First-principles data

AlCuAg₂ (P3m1) | PET-OMat-S (machine-learned potential) | E_form: -0.03 eV atom⁻¹
Ag₃In (I4/mmm) | optB88-vdW | E_form: -0.02 eV atom⁻¹
WO2Br2 (Pmma), sheet, 1 layer | rev-vdW-DF2 | E_form: -1.61 eV atom⁻¹
ordered As₂S₁.₅Se₁.₅ (Cm) | MACE-MPA-0+D3(BJ) (machine-learned potential) | E_form: -0.16 eV atom⁻¹
NbTa₂Si₆ (C222) | PBE | E_form: -0.50 eV atom⁻¹
ReMo₂TaS₈ (Imm2) | MACE-MPA-0 (machine-learned potential) (remark: doubtful: it includes the strain energy of another functional's geometry) | E_form: -0.78 eV atom⁻¹
Al₂InSrSb (P3m1) | PBE+D3 (remark: doubtful: it includes the strain energy of another functional's geometry) | E_form: -0.23 eV atom⁻¹
In2Al2Se3S3 (C2) | r2SCAN (remark: doubtful: it includes the strain energy of another functional's geometry) | E_form: -0.85 eV atom⁻¹
Au2Ag (Immm) | PET-OMat-S (machine-learned potential) | E_form: -0.06 eV atom⁻¹
Mg2CdZnO4 (P4/mmm) | r2SCAN (remark: doubtful: it includes the strain energy of another functional's geometry) | E_form: -2.09 eV atom⁻¹
In₂TlP₃ (P3m1) | MACE-MPA-0 (machine-learned potential) | E_form: -0.09 eV atom⁻¹
WSTe (R3m) | PBE (remark: doubtful: it includes the strain energy of another functional's geometry) | E_form: -0.37 eV atom⁻¹
RuNiSi2 (P21) | SevenNet-l3i5 (machine-learned potential) | E_form: -0.59 eV atom⁻¹
Hf₃N₄ (Fd-3m) | revPBE | E_form: -1.73 eV atom⁻¹
Pb₃SnO₄ (I4mm) | r2SCAN+rVV10 | E_form: -1.41 eV atom⁻¹
GaAl₂In₃N₆ (Cm) | PET-MAD-S 1.6+D3(BJ) (machine-learned potential) | E_form: -0.70 eV atom⁻¹